DFT results

* O vacancy with added N near the interface of amorphous Al2O3 on ZnO(11-20), 0.5 Å from interface 1 on the ZnO side: HSE06 hybrid DFT (remark: one site in one model; a metastable level; this method missed its lab check) +2/+1 trap level above the ZnO valence band edge 0.78 eV, +1/0 trap level above the ZnO valence band edge 1.00 eV, 0/-1 trap level above the ZnO valence band edge 1.04 eV